CaSc4Zn5 intermetallic (P4/mmm, No. 123), (101) facet, 9.9-Å-thick slab by LDA => density of states within about 0.2 eV of the Fermi level 1.089 states/eV per atom
In5N2PAs2 (Imm2, No. 44) by r2SCAN => density of states within about 0.2 eV of the Fermi level 0.025 states/eV per atom
Y5Ag intermetallic (P4/mmm, No. 123), (110) facet, 7.5-Å-thick slab by r2SCAN+D3(BJ)+SOC => density of states within about 0.2 eV of the Fermi level 1.757 states/eV per atom
copper diselenide (CuSe2) (P63/mmc, No. 194), (11-20) facet, 9.5-Å-thick slab by r2SCAN+rVV10 => density of states within about 0.2 eV of the Fermi level 0.556 states/eV per atom